{"formula": "methylated silica glass (SiCOH) with three Si atoms for every two methyl groups (simulation cell Si27C18O45H54)", "case": "reaction Si-CH3 + H2O → Si-OH + CH4 of one molecule with one Si-CH3 bond, attack on Si bonded to 3 O and 1 C, cleaving one 1.84 Å bond to C that carries 3 H and 1 Si, at 107°, 112° and 113° to that bond, site chosen for low product energy", "xc": "transition-state theory on r²SCAN+rVV10", "remark": "not checked against measurements; the glass is a bond-switching model; no tunnelling or back reaction", "log10 of the prefactor in s⁻¹ (including the zero-point term, 900 °C)": 12.3}
{"formula": "hydrogenated amorphous silicon carbide (a-SiC:H, 42 at.% H, Si40C44H60 cell)", "case": "reaction Si-H + NH3 → Si-NH2 + H2 of one molecule with one Si-H bond, scissile bond 1.5 Å, one site picked for a low-lying TS, Si reaction center bound to 1 H and 3 C, departing H bound to 1 Si", "xc": "transition-state theory on r²SCAN+rVV10", "remark": "not checked against measurements; the glass is a bond-switching model; other bonds change too; rough, as the saddle's unstable mode wasn't resolved; no tunnelling or back reaction", "log10 of the prefactor in s⁻¹ (including the zero-point term, 900 °C)": 10.9}
{"formula": "amorphous Si36N22C28H54 (SiCN:H, [H] = 39 at.%)", "case": "reaction Si-C + H2S → Si-SH + H-C of one molecule with one Si-C bond, one representative site, d(Si–C) = 1.9 Å, attacked Si bound to 1 N + 3 C, leaving C to 1 H + 3 Si, ∠Si–C–X = 104°, 110°, 121°", "xc": "transition-state theory on r²SCAN+rVV10", "remark": "not checked against measurements; the glass is a bond-switching model; no tunnelling or back reaction", "log10 of the prefactor in s⁻¹ (including the zero-point term, 900 °C)": 13.4}
{"formula": "borophosphosilicate glass (BPSG) with 3 B and 2 P atoms per 14 Si atoms (Si28B6P4O75 cell)", "case": "reaction B-O + H2 → B-H + H-O of one molecule with one B-O bond, for one 1.37 Å bond taken as typical, with O (linking 1 B and 1 Si at 138°) displaced from the attacked B (3-fold coordinated by O)", "xc": "transition-state theory on r²SCAN+rVV10", "remark": "not checked against measurements; the glass is a bond-switching model; no tunnelling or back reaction", "log10 of the prefactor in s⁻¹ (including the zero-point term, 900 °C)": 10.9}
{"formula": "amorphous organosilicate dielectric (SiCOH) with a CH2 bridge fraction of 0.25 (model composition Si32C16O48H32)", "case": "reaction Si-C + HF → Si-F + H-C of one molecule with one Si-C bond, one representative site, d(Si–C) = 1.86 Å, attacked Si bound to 2 O + 2 C, leaving C to 2 H + 2 Si, ∠Si–C–X = 108°, 110°, 118°", "xc": "transition-state theory on r²SCAN+rVV10", "remark": "not checked against measurements; the glass is a bond-switching model; no tunnelling or back reaction", "log10 of the prefactor in s⁻¹ (including the zero-point term, 900 °C)": 12.5}
{"formula": "P-doped amorphous SiO2 (PSG) with eight Si atoms for every P atom (simulation cell Si32P4O74)", "case": "reaction P=O + HF → P(F)-OH of one molecule with one P=O bond, at one 1.45 Å bond picked for a low product, with the attacked P bonded to 4 O, and the double bond's O to 1 P", "xc": "transition-state theory on r²SCAN+rVV10", "remark": "not checked against measurements; the glass is a bond-switching model; no tunnelling or back reaction", "log10 of the prefactor in s⁻¹ (including the zero-point term, 25 °C)": 12.9, "log10 of the rate constant in s⁻¹ (once the molecule is beside the bond, 400 °C)": 5.0, "log10 of the rate per bond in s⁻¹ (in equilibrium with the gas at 1 bar, 400 °C)": 3.2, "log10 of the prefactor in s⁻¹ (including the zero-point term, 400 °C)": 12.6, "log10 of the rate constant in s⁻¹ (once the molecule is beside the bond, 900 °C)": 8.1, "log10 of the rate per bond in s⁻¹ (in equilibrium with the gas at 1 bar, 900 °C)": 4.2}
{"formula": "hydrogenated amorphous silicon nitride (SiN:H) with 20% H (modelled as Si44N62H26)", "case": "reaction Si-H + H2S → Si-SH + H2 of one molecule with one Si-H bond, at one 1.48 Å bond picked as typical, with the attacked Si bonded to 2 H and 2 N, and the leaving H to 1 Si", "xc": "transition-state theory on r²SCAN+rVV10", "remark": "not checked against measurements; the glass is a bond-switching model; other bonds change too; includes the molecule's move from another atom, where it may react more easily; no tunnelling or back reaction", "log10 of the prefactor in s⁻¹ (including the zero-point term, 25 °C)": 14.3, "log10 of the rate constant in s⁻¹ (once the molecule is beside the bond, 400 °C)": 5.6, "log10 of the prefactor in s⁻¹ (including the zero-point term, 400 °C)": 13.8, "log10 of the rate constant in s⁻¹ (once the molecule is beside the bond, 900 °C)": 9.0, "log10 of the prefactor in s⁻¹ (including the zero-point term, 900 °C)": 13.7}